bare Ru(0001), F atom (bonded to Ta; F-Ta 1.88 Å) of intact adsorbed TaF5, coverage 0.99 per nm²; PBEsol ΔSCF on r2SCAN+rVV10 geometries (remark: not checked against measurements; a charge-transfer final state, so the main line may lie higher); F 1s binding energy shift relative to F bonded to Ta in gas-phase TaF5 (1.84 Å from its heavy neighbor), with the adsorbate-free surface's work function added -4.19 eV
S at the Σ3 (112)[1-10] CTB in BCC Mo, substitutional solute on the Mo site, 2.74 atoms nm⁻²; LAK + Landauer transport (remark: the same calculation in r2SCAN missed its lab check on pure metals' clean boundaries; may not be converged); solute-induced increase in specific grain boundary resistance 0.282 fΩ m²; specific resistance 0.959 fΩ m²; electron reflection coefficient R (mean) 52.5 %; G/A (Landauer) 0.5477 ×10¹⁵ S/m²